Simulation summary

YCo2In (Pmma, no. 51) was studied in r2SCAN (remark: has imaginary modes; without LO-TO splitting), where its highest zone-center phonon equals 266 cm⁻¹.